We ran r²SCAN+rVV10 on monoclinic Br8 Ce1 Rb2 [C2/m, #12] and found that its hole mass along the b-axis is 0.79 mₑ, its hole effective mass mh* at 17° from [001] is 5.9 mₑ and its mh* (17° from a*) is 17 mₑ.

We ran r²SCAN on monoclinic I1 K1 O3 U1 [P2_1/m, #11] and found that its hole mass along the b-axis is 1.0 mₑ, its mh* (24° from a*) is 1.5 mₑ and its hole mass mh at 9 degrees from [10−1] is 4.3 mₑ.

We ran r²SCAN+U on tetragonal Ca1 Cr1 F4 [I4/mcm, #140] and found that its effective mass of holes in the a–b plane is 36 mₑ and its mh* along c is 18 mₑ.

We ran r²SCAN on orthorhombic Ba1 Si1 Sr1 [Pnma, #62] and found that its hole mass along the b-axis is 0.098 mₑ, its hole effective mass along the a axis is 0.96 mₑ and its mh* along c is 1.5 mₑ.

We ran r²SCAN+rVV10 on orthorhombic Cl1 Lu1 Se1 [Pmmn, #59] and found that its hole effective mass along the a axis is 0.32 mₑ, its hole mass along the b-axis is 0.68 mₑ and its mh* along c is 38 mₑ.

When tetragonal Cu1 In2 Li1 Te4 [I-4, #82] is calculated with r²SCAN+rVV10, the effective mass of holes in the a–b plane is 0.62 mₑ and the mh* along c is 0.70 mₑ.

We ran r²SCAN+rVV10 on rhombohedral ordered Sr0.5Ca0.5InBr3 [R3, #146] and found that its effective mass of holes in the a–b plane is 4.0 mₑ and its mh* along c is 5.1 mₑ.

We ran r²SCAN+rVV10 on KBiSn2Br8 [P2/m] and found that its hole mass mh at 9 degrees from [10−1] is 0.50 mₑ, its hole mass along the b-axis is 0.67 mₑ and its hole mass mh at 12 degrees from [101] is 0.96 mₑ.

When C6H18Cl4CoN2 [P-1] is calculated with r²SCAN+rVV10, the mh* (4° from a) is 27 mₑ.

We ran r²SCAN on CoCrS3 [P21/m] and found that its hole effective mass mh* at 8° from [001] is 0.90 mₑ, its hole mass along the b-axis is 1.4 mₑ and its mh* (8° from a*) is 2.1 mₑ.

When tetragonal At1 Bi2 La1 O4 [P4/mmm, #123] is calculated with r²SCAN, the effective mass of holes in the a–b plane is 0.38 mₑ.

When tetragonal Cl1 O4 Sb2 Tb1 [P4/mmm, #123] is calculated with r²SCAN, the effective mass of holes in the a–b plane is 0.68 mₑ and the mh* along c is 1.6 mₑ.